{"formula": "Zr3Nb2Ge3B", "sg": "P63/mcm", "xc": "r2SCAN", "density [g/cm^3]": 7.56, "energy relative to the most stable decomposition products [meV atom⁻¹]": 15, "energy of cohesion [eV/atom]": 6.17, "DOS(E_F) [per eV per atom]": 0.32}
{"formula": "tetragonal RhBe2", "sg": "I4/mmm, no. 139", "experimental value": "RhBe2 (phase not stated): density = 6.775 g/cm³ (X-ray density)", "xc": "PBE", "density [g/cm^3]": 6.71, "energy relative to the most stable decomposition products [meV atom⁻¹]": -12, "energy of cohesion [eV/atom]": 4.90, "DOS(E_F) [per eV per atom]": 0.20}
{"formula": "LiSnAsTe", "sg": "Pmn21", "xc": "PBEsol", "density [g/cm^3]": 4.74}
{"formula": "monoclinic Na3CdTcO6", "sg": "C2, no. 5", "xc": "r2SCAN", "density [g/cm^3]": 4.32, "energy relative to the most stable decomposition products [meV atom⁻¹]": 126, "energy of cohesion [eV/atom]": 4.06}
{"formula": "monoclinic AlI2Br", "sg": "C2/m, no. 12", "xc": "r²SCAN+rVV10", "density [g/cm^3]": 3.80, "energy relative to the most stable decomposition products [meV atom⁻¹]": 17, "energy of cohesion [eV/atom]": 2.92}
{"formula": "triclinic GaN5S5Cl4", "sg": "P1, no. 1", "xc": "r²SCAN+D4", "density [g/cm^3]": 2.26, "energy relative to the most stable decomposition products [meV atom⁻¹]": 321}
{"formula": "trigonal Li4MgSb2", "sg": "P3m1, no. 156", "xc": "r2SCAN", "density [g/cm^3]": 3.16, "energy of cohesion [eV/atom]": 2.55}
{"formula": "TaPt3", "sg": "Pmmn", "xc": "r²SCAN+rVV10", "density [g/cm^3]": 20.60, "energy relative to the most stable decomposition products [meV atom⁻¹]": -93, "energy of cohesion [eV/atom]": 7.45, "DOS(E_F) [per eV per atom]": 0.50}
{"formula": "tetragonal BaSrCa2Sn2", "sg": "P4mm, no. 99", "xc": "r²SCAN+rVV10", "density [g/cm^3]": 4.06, "energy relative to the most stable decomposition products [meV atom⁻¹]": 41, "energy of cohesion [eV/atom]": 3.38}
{"formula": "A15 Ta3Ge", "experimental value": "Ta3Ge (Fe3P type, I-4): density = 14.83 g/cm³ (X-ray density, X-ray powder diffraction)", "xc": "r²SCAN+rVV10", "density [g/cm^3]": 15.12, "energy relative to the most stable decomposition products [meV atom⁻¹]": 132, "energy of cohesion [eV/atom]": 7.48, "DOS(E_F) [per eV per atom]": 1.20}
{"formula": "tetragonal K2MnSbCl", "sg": "P4/nmm, no. 129", "xc": "r²SCAN+rVV10", "density [g/cm^3]": 3.19, "energy relative to the most stable decomposition products [meV atom⁻¹]": 18, "energy of cohesion [eV/atom]": 3.11}
{"formula": "monoclinic MgZnSbN3", "sg": "Cm, no. 8", "xc": "r2SCAN", "density [g/cm^3]": 5.32, "energy relative to the most stable decomposition products [meV atom⁻¹]": 67, "energy of cohesion [eV/atom]": 3.56}
{"formula": "scheelite-type NaBiW2O8", "sg": "I-4, no. 82", "xc": "r2SCAN", "density [g/cm^3]": 7.61, "energy relative to the most stable decomposition products [meV atom⁻¹]": -11, "energy of cohesion [eV/atom]": 5.66}
{"formula": "hexagonal LaI3", "sg": "P63/m, no. 176", "experimental value": "LaI3 (Cmcm): density = 5.63 g/cm³, cohesive energy = 3.67 eV per atom (heats of formation)", "xc": "r²SCAN+rVV10", "density [g/cm^3]": 5.48, "energy relative to the most stable decomposition products [meV atom⁻¹]": 16, "energy of cohesion [eV/atom]": 3.90}
{"formula": "La2GeCl2", "sg": "C2/m", "xc": "r²SCAN+rVV10", "density [g/cm^3]": 4.82, "energy relative to the most stable decomposition products [meV atom⁻¹]": 95, "energy of cohesion [eV/atom]": 4.95, "DOS(E_F) [per eV per atom]": 0.43}
{"formula": "tetragonal Na4Li2PbO5", "sg": "I4mm, no. 107", "xc": "r²SCAN+rVV10", "density [g/cm^3]": 4.61, "energy relative to the most stable decomposition products [meV atom⁻¹]": 4, "energy of cohesion [eV/atom]": 3.71}